Computed values

ZrRu(110)/Na2PtO2(001) interface by r²SCAN+rVV10 with HSE06 band edges (remark: this method failed a lab check: a barrier's change between two metals on one substrate) -> Schottky barrier to the conduction band 0.80 eV, Schottky barrier to the valence band 2.39 eV
Nb3Ir/Si(001) interface by r²SCAN with HSE06 band edges (remark: this method failed its lab check) -> Schottky barrier to the conduction band 0.53 eV, Schottky barrier to the valence band 0.59 eV